Simulation summary

| compound | case | method | magnitude of the imaginary wavenumber [cm⁻¹] | Hirshfeld partial charge summed over the first reactant's atoms [e] |
|---|---|---|---|---|
| TiFI3 + HI → TiI4 + HF TS (protolysis, gas phase) | singlet path | ωB97X-D3(BJ) | 812 | -0.06 |